{"compound": "(11-23) GB in Ru with S occupying interstitial sites 1 and 2, the expanded Ru site vacant and O substituting for Ru at the compressed site", "method": "DFT-r2SCAN", "excess volume Vex [Å]": 1.72, "RA [fΩ m²]": 0.962}
{"compound": "Σ11(113) boundary of rhodium with B solute in interstice 1", "method": "DFT-r2SCAN", "excess volume Vex [Å]": 0.485, "RA [fΩ m²]": 0.352}
{"compound": "a Σ13(134) grain boundary in Rh with P in hole 1", "method": "DFT-r2SCAN", "excess volume Vex [Å]": 0.529, "RA [fΩ m²]": 0.497}
{"compound": "a Σ13(320) grain boundary in Cu with O for its roomy atom and its tight atom taken out", "method": "DFT-r2SCAN", "excess volume Vex [Å]": 0.638, "RA [fΩ m²]": 0.742}